Q: What does PBEsol give for As substituting for Sb in Ba2SbTe5 (I4mm) (1 in 4) (remark: doubtful)?
A: The substitution energy is 0.25 eV.

Task: estimate the r2SCAN+D3(BJ) result for a freestanding sheet of Hf3S2Se2Te2 (C2) (2-layer-thick film).
Answer: ionization potential 5.58 eV

Q: What does r2SCAN+rVV10 give for V_W^0 in D022 WNi3 (36-atom host supercell, W-rich regime)?
A: The formation energy is 1.47 eV.

Q: What does MACE-MPA-0 (machine-learned potential) give for Zn4CdS3Se2 (Immm)?
A: The formation energy is -0.46 eV per atom.

Task: estimate the MACE-MPA-0 (machine-learned potential) result for FeCr2Se4 (C2/m).
Answer: volume 19.2 Å³ per atom

Task: estimate the r2SCAN+rVV10+SOC result for Hf_Cu^0 (13-fold site) in ordered Hf0.5Ti1.5Cu (P4mm) (24-atom cell, chemical potentials of the pure elements).
Answer: formation energy 2.09 eV

Task: estimate the PET-MAD-S 1.6 (machine-learned potential) result for Hf3TiV6Mo4 (Cm).
Answer: shear modulus (Hill average) 31.80 GPa, Young's modulus (Hill average) 89.18 GPa, highest zone-centre vibration of the computed cell 254.3 cm⁻¹, energy of mixing from Ti2V3Mo2 and Hf2V3Mo2 in the R-3m structure 3.078 meV/atom, Poisson's ratio (Hill average) 0.402 and longitudinal speed of sound in a polycrystal 4.531 km/s

Q: What does HSE06 give for the (100) surface of Ba2Sr2P2O (I4/mmm) (9.6 Å thick film)?
A: The calculated band gap is 1.11 eV.

Task: estimate the optB86b-vdW result for RuB (P-6m2).
Answer: density of states within about 0.4 eV of the Fermi level 0.307 states/eV per atom

Task: estimate the PBEsol result for the (11-20) surface of TaFeGe (P63mc) (8.1 Å thick film) (remark: doubtful).
Answer: calculated band gap 0.00 eV

Q: What does PBEsol give for the (100) surface of NbCo5 (Cmmm) (7.1 Å thick film)?
A: The surface energy is 3.02 J/m².

Task: estimate the SevenNet-l3i5 (machine-learned potential) result for Ag_Ir (next to 1 Au and 6 La) in La6Ir2CoAu (R3) (1/6 substitution).
Answer: substitution energy 1.39 eV